DFT results

With PBE, we obtain for Mg₃ZnSn₂O₈ (R3̄m, rhombohedral) (remark: doubtful) a hole conductivity effective mass (directional harmonic mean) of 1.948 m0.

With AM05, we obtain for Ti₄PdPt₃Sn₃Si (R3m, rhombohedral) a hole conductivity effective mass (directional harmonic mean) of 0.778 m0.

With PBEsol, we obtain for Sc₃InO₆ (Pc, monoclinic) (remark: doubtful) a hole conductivity effective mass (directional harmonic mean) of 1.394 m0.

With PBE, we obtain for InBN2 (Cm) a hole conductivity effective mass (directional harmonic mean) of 0.369 m0 and a max. Γ phonon freq. (computed cell) of 1028 cm^-1.

With PW91, we obtain for a two-dimensional structure of In₂TeSe (R3m, rhombohedral) (2-layer stack) a hole conductivity effective mass (directional harmonic mean) of 1.935 m0.

Calculations on Ag2In2SeS3 (C2) with PBE (remark: doubtful: the gap is so narrow that the bands may be inverted) yield a hole conductivity effective mass (directional harmonic mean) of 0.138 m0.

Calculations on InAlS₃ (R3c, rhombohedral) with PBEsol yield a hole conductivity effective mass (directional harmonic mean) of 0.652 m0, a Voigt–Reuss–Hill shear modulus of 39.37 GPa, an E_Hill of 102.8 GPa, a C11 of 154.0 GPa, a C12 of 72.56 GPa and a C13 of 52.02 GPa.

Calculations on Ge₃Sn₃N₈ (Pm, monoclinic) with vdW-DF-C09 (remark: doubtful) yield a hole conductivity effective mass (directional harmonic mean) of 0.793 m0.

With PBE+D3(BJ), we obtain for a two-dimensional structure of Ga₂SeS (R3m, rhombohedral) (3-layer stack) a hole conductivity effective mass (directional harmonic mean) of 3.007 m0.

Calculations on In₄Al₃GaN₈ (Pm, monoclinic) with LDA yield a hole conductivity effective mass (directional harmonic mean) of 0.470 m0 and a mixing enthalpy with respect to Pm InGaN₂ and Pm InAlN₂ of -3.433 meV/atom.

Calculations on Bi₂Te₃ (R3̄m, rhombohedral) with r2SCAN+rVV10 yield a hole conductivity effective mass (directional harmonic mean) of 0.166 m0. Experimentally, it has a hole mass of 0.21 m_e (300 K).

With r²SCAN, we obtain for BaSrTe₄O₁₂ (Amm2, orthorhombic) a hole conductivity effective mass (directional harmonic mean) of 2.163 m0 and a max. Γ phonon freq. (computed cell) of 813.2 cm^-1.

With r²SCAN, we obtain for a two-dimensional structure of MgGeBr₆ (R3, rhombohedral) (1L) (remark: doubtful) a hole conductivity effective mass (directional harmonic mean) of 0.967 m0.

With PBEsol, we obtain for In2Al3As4Sb (R3m) (remark: doubtful: the gap is so narrow that the bands may be inverted) a hole conductivity effective mass (directional harmonic mean) of 0.131 m0.

With PBE, we obtain for TlGaSeS (Fmmm) a hole conductivity effective mass (directional harmonic mean) of 0.694 m0 and a max. Γ phonon freq. (computed cell) of 341.5 cm^-1.

With PBEsol, we obtain for Mg₃ZnSi₄N₈ (R3̄m, rhombohedral) a hole conductivity effective mass (directional harmonic mean) of 0.914 m0.

With PW91, we obtain for Y2Sc4AlInN8 (P-1) a hole conductivity effective mass (directional harmonic mean) of 0.499 m0.

With PW91, we obtain for SnGe₂SiO₈ (Imm2, orthorhombic) a hole conductivity effective mass (directional harmonic mean) of 1.360 m0.

Calculations on Cd4HgTe3Se2 (Imm2) with r²SCAN yield a hole conductivity effective mass (directional harmonic mean) of 0.157 m0 and a mixing enthalpy with respect to Imm2 Cd₄HgTe₅ and Imm2 Cd₄HgSe₅ of 11.95 meV/atom.

Calculations on a two-dimensional structure of matlockite-type BiOI (2-layer stack) with LDA yield a hole conductivity effective mass (directional harmonic mean) of 0.498 m0.

Calculations on Mg₂Cd₂ZnS₃Se₂ (P1, triclinic) with PBE yield a hole conductivity effective mass (directional harmonic mean) of 0.704 m0.

Calculations on In₄Al₃GaP₆As₂ (Pm, monoclinic) with PBE yield a hole conductivity effective mass (directional harmonic mean) of 0.160 m0 and a mixing enthalpy with respect to R3m In₂Ga₂P₃As and R3m In₂Al₂P₃As of 0.404 meV/atom.

Calculations on Mg₃In₂SiO₈ (Cm, monoclinic) with PBE (remark: doubtful) yield a hole conductivity effective mass (directional harmonic mean) of 6.644 m0.

With PBE, we obtain for Cs₃KBr₄ (Im3̄m, cubic) a hole conductivity effective mass (directional harmonic mean) of 1.778 m0, a Voigt–Reuss–Hill shear modulus of 6.83 GPa, an E_Hill of 17.43 GPa, a max. Γ phonon freq. (computed cell) of 79.67 cm^-1, a ν (Hill average) of 0.276 and an isotropic aggregate VP of 2.381 km s⁻¹.